First-principles data

NaLiS2 in P3m1, #156, neutral S on the Li site (SLi) (site 2 of 4), 48-atom supercell, referenced to the pure elements
functional: MACE-MPA-0 (machine-learned potential)
E_form: 3.18 eV

YInSSe2 in R3m, sheet, 1 layer
functional: LDA
remark: doubtful
electron affinity (EA): 5.61 eV

Zr3MoN4 in P-6m2
functional: PBE
heat of formation: -1.26 eV per atom

MgCdS2O8 in Amm2, #38, N dopant on an O site (NO) (site 2 of 4), 12.5% N substitution
functional: HSE06@PBE
remark: doubtful
calculated widest DOS gap near the Fermi level E_F: 2.317 eV

WMoS2Se2 in P-3m1, #164, Nb dopant on a W site (NbW), substitution level 1/6
functional: r²SCAN+rVV10
remark: doubtful
net spin magnetic moment per cell: 0.270 Bohr magnetons
maximum atom-resolved spin moment: 0.058 Bohr magnetons

PbSiGe2 in P3m1, neutral Ge vacancy (next to 1 Pb and 3 Si), 32-atom cell, from the pure elements
functional: LDA
remark: doubtful: it includes the strain energy of another functional's geometry
E_form: 0.68 eV

HfSiO4 in Cmmm, neutral O vacancy (next to 1 Hf and 2 Si), 24-atom cell, from the pure elements
functional: PBEsol
E_form: 5.49 eV

TiTaSi4 in F222, #22, neutral vacant Ti site (VTi), 36-atom supercell, referenced to the pure elements
functional: PBEsol
E_form: 4.03 eV

wurtzite CuI(10-10) in P63mc, #186, 3.7 Å thick film
functional: PBE
surface formation energy: 0.07 J/m2

rocksalt AlAs in Fm-3m, #225
functional: r2SCAN
density of electronic states g(E) within roughly 0.4 eV on either side of the Fermi level: 0.323 states/eV per atom

Li8Au4Ga2AsP in Pm
functional: PBEsol
heat of formation: -0.54 eV per atom

hexagonal diamond Sn in P63/mmc, #194, As at a substitutional site (AsSn), 25% As substitution
functional: PBE
remark: doubtful
density of electronic states g(E) within roughly 0.4 eV on either side of the Fermi level: 0.345 states/eV per atom

HfWCo in Fmmm, #69
functional: MACE-MPA-0 (machine-learned potential)
K_0: 170 GPa

TiGeSi(010) in Fdd2, #43, 6.5 Å thick film
functional: rev-vdW-DF2
remark: doubtful: it includes the strain energy of another functional's geometry
surface formation energy: 1.90 J/m2

InGaP2(100) in Pmn21, #31, 8.0 Å thick film
functional: HSE06@PBE
valence band maximum below the vacuum level: 5.72 eV

L12 Ni3Fe
functional: PBE
spin polarization ratio near the Fermi energy: -59.67 %
maximum atom-resolved spin moment: 2.914 Bohr magnetons
lab value: ordered moment 3 μB (for Fe, ordered alloy, approximate value, neutron scattering)